Simulation summary

Q: What does r²SCAN give for a two-dimensional crystal of ordered W$_{0.5}$Mo$_{0.5}$S$_{2}$ (+2% biaxial strain in its plane)?
A: The energy relative to the unstrained cell is 12.21 meV/atom and the mean in-plane stress, positive in tension is 3.392 N/m.

Q: What does CHGNet 0.3.0 (machine-learned potential) give for ordered In$_{0.75}$Ga$_{0.25}$N in Cm (+2.4% biaxial strain in the (001) plane, other dimensions held)?
A: The energy relative to the unstrained cell is 11.92 meV/atom and the mean in-plane stress, positive in tension is 5.082 GPa.

Q: What does GGA-PBEsol give for Bi$_{2}$Al$_{4}$O$_{9}$ (bismuth aluminum oxide) in Pbam (+1% biaxial strain in the (001) plane)?
A: The energy relative to the unstrained cell is 1.494 meV/atom and the mean in-plane stress, positive in tension is 2.303 GPa.

Task: estimate the SevenNet-l3i5 (machine-learned potential) result for ScYAl$_{2}$O$_{6}$ (scandium yttrium aluminum oxide) in P$\bar{3}$m1 (-0.8% biaxial strain in the (11-20) plane).
Answer: energy relative to the unstrained cell 1.220 meV/atom and mean in-plane stress, positive in tension -2.154 GPa

Q: What does MACE-MPA-0 (machine-learned potential) give for a two-dimensional crystal of tin diselenide (SnSe$_{2}$) (+3% biaxial strain in its plane)?
A: The energy relative to the unstrained cell is 15.92 meV/atom and the mean in-plane stress, positive in tension is 1.819 N/m.

Task: estimate the PET-MAD-S 1.6 (machine-learned potential) result for tantalum dioxyfluoride (TaO$_{2}$F) in P4$_{2}$/mmc (-2.4% biaxial strain in the (100) plane).
Answer: energy relative to the unstrained cell 33.37 meV/atom and mean in-plane stress, positive in tension -15.89 GPa

Q: What does LDA give for bismuth selenobromide (BiSeBr) in Pnma (+0.8% uniaxial strain along [100])?
A: The energy relative to the unstrained cell is 0.086 meV/atom and the uniaxial stress, positive in tension is 0.132 GPa.

Q: What does MACE-MPA-0 (machine-learned potential) give for L12 Fe$_{3}$Ni (+1% uniaxial strain along [001], other dimensions held)?
A: The energy relative to the unstrained cell is 0.562 meV/atom and the uniaxial stress, positive in tension is 1.546 GPa.

Task: estimate the vdW-DF-cx result for trigonal selenium in P3$_{2}$21 (-3.6% biaxial strain in the (10-10) plane).
Answer: energy relative to the unstrained cell 13.47 meV/atom and mean in-plane stress, positive in tension -2.329 GPa

Task: estimate the PET-MAD-S 1.6 (machine-learned potential) result for intermetallic BaFe$_{2}$Al$_{9}$ in P6/mmm (-1.5% biaxial strain in the (0001) plane).
Answer: energy relative to the unstrained cell 3.955 meV/atom and mean in-plane stress, positive in tension -2.380 GPa

Task: estimate the LDA result for magnesium orthogermanate (Mg$_{2}$GeO$_{4}$) in Fd$\bar{3}$m (+1% biaxial strain in the (110) plane).
Answer: energy relative to the unstrained cell 2.151 meV/atom and mean in-plane stress, positive in tension 3.458 GPa

Q: What does PET-OMat-S (machine-learned potential) give for ilmenite CoMnO$_{3}$ (-1.5% uniaxial strain along [0001])?
A: The energy relative to the unstrained cell is 1.305 meV/atom and the uniaxial stress, positive in tension is -2.691 GPa.

Q: What does PET-OMat-S (machine-learned potential) give for ordered W$_{0.375}$Mo$_{0.625}$N in C2/m (+1% uniaxial strain along [001])?
A: The energy relative to the unstrained cell is 1.489 meV/atom and the uniaxial stress, positive in tension is 4.494 GPa.

Q: What does SevenNet-0 (machine-learned potential) give for Ca$_{2}$WN$_{2}$ (calcium tungsten nitride) in C2/m (-1.5% biaxial strain in the (100) plane)?
A: The energy relative to the unstrained cell is 3.085 meV/atom and the mean in-plane stress, positive in tension is -2.035 GPa.

Task: estimate the GGA-PBEsol result for Sn$_{2}$Sb$_{2}$Se$_{5}$ in Cm (+0.8% biaxial strain in the (001) plane) (remark: doubtful).
Answer: energy relative to the unstrained cell 1.080 meV/atom

Task: estimate the GGA-PBE result for rhombohedral KNbO3 in R3m (-1% biaxial strain in the (0001) plane).
Answer: energy relative to the unstrained cell 2.257 meV/atom and mean in-plane stress, positive in tension -2.582 GPa

Task: estimate the MACE-MPA-0 (machine-learned potential) result for PbSnSTe in R3m (-0.5% biaxial strain in the (0001) plane).
Answer: energy relative to the unstrained cell 0.243 meV/atom and mean in-plane stress, positive in tension -0.253 GPa

Q: What does GGA-PBE give for Pb$_{2}$MoWO$_{8}$ (lead molybdenum tungsten oxide) in I$\bar{4}$ (-2% uniaxial strain along [110])?
A: The energy relative to the unstrained cell is 1.611 meV/atom and the uniaxial stress, positive in tension is -1.652 GPa.

Task: estimate the PET-MAD-S 1.6 (machine-learned potential) result for TaNb$_{2}$C$_{3}$ (tantalum niobium carbide) in R32 (+3% uniaxial strain along [0001], other dimensions held).
Answer: energy relative to the unstrained cell 17.15 meV/atom and uniaxial stress, positive in tension 14.67 GPa

Q: What does PET-MAD-S 1.6 (machine-learned potential) give for In$_{2}$GaAs$_{3}$ (indium gallium arsenide) in P6$_{3}$mc (+1% biaxial strain in the (0001) plane, other dimensions held)?
A: The energy relative to the unstrained cell is 2.291 meV/atom and the mean in-plane stress, positive in tension is 1.339 GPa.

Task: estimate the MACE-MPA-0 (machine-learned potential) result for SiGe in Pm (-3% uniaxial strain along [001]).
Answer: energy relative to the unstrained cell 7.336 meV/atom and uniaxial stress, positive in tension -3.583 GPa

Q: What does MACE-MPA-0 (machine-learned potential) give for NaLiTa$_{2}$O$_{6}$ (sodium lithium tantalum oxide) in R3 (+3% uniaxial strain along [1-100])?
A: The energy relative to the unstrained cell is 5.296 meV/atom and the uniaxial stress, positive in tension is 4.542 GPa.

Task: estimate the r²SCAN result for indium monosulfide (InS) in Pnnm (+3% shear strain between [100] and [001]).
Answer: energy relative to the unstrained cell 1.386 meV/atom and shear stress 0.571 GPa

Task: estimate the GGA-PBEsol result for Ge2SeTe in Cm (+1.5% uniaxial strain along [010]).
Answer: energy relative to the unstrained cell 1.260 meV/atom and uniaxial stress, positive in tension 1.214 GPa

Q: What does GGA-PBE give for InAu7O4 in C2/m (+1% biaxial strain in the (100) plane)?
A: The energy relative to the unstrained cell is 0.226 meV/atom and the mean in-plane stress, positive in tension is 0.237 GPa.

Q: What does MEAM (force field) give for intermetallic CoAl$_{7}$ in Pmmm (+1.5% biaxial strain in the (001) plane, other dimensions held)?
A: The energy relative to the unstrained cell is 4.436 meV/atom and the mean in-plane stress, positive in tension is 2.998 GPa.

Q: What does GGA-PBE give for ordered Hg$_{0.5}$Zn$_{0.5}$Te in R3m (+2.4% biaxial strain in the (0001) plane, other dimensions held)?
A: The energy relative to the unstrained cell is 9.857 meV/atom and the mean in-plane stress, positive in tension is 1.856 GPa.

Q: What does MEAM (force field) give for Pd3Ni5 in Pm (+2.4% biaxial strain in the (001) plane)?
A: The energy relative to the unstrained cell is 14.87 meV/atom and the mean in-plane stress, positive in tension is 7.336 GPa.

Q: What does r²SCAN give for ordered Zr$_{0.5}$Ti$_{0.5}$O$_{2}$ in Pmn2$_{1}$ (+4.5% shear strain between [100] and [010])?
A: The energy relative to the unstrained cell is 2.353 meV/atom and the shear stress is 0.888 GPa.

Q: What does GGA-PBEsol give for a two-dimensional crystal of HfSTe (+3.6% biaxial strain in its plane)?
A: The energy relative to the unstrained cell is 21.60 meV/atom and the mean in-plane stress, positive in tension is 2.334 N/m.

Q: What does GGA-PBEsol give for Pb$_{2}$GaSbO$_{6}$ in P4/mmm (-2% biaxial strain in the (100) plane)?
A: The energy relative to the unstrained cell is 10.30 meV/atom and the mean in-plane stress, positive in tension is -6.888 GPa.

Task: estimate the PET-OMat-S+D3(BJ) (machine-learned potential) result for K$_{3}$TaNb$_{2}$O$_{9}$ (potassium tantalum niobium oxide) in Cmmm (+1% uniaxial strain along [010]).
Answer: energy relative to the unstrained cell 1.045 meV/atom and uniaxial stress, positive in tension 2.560 GPa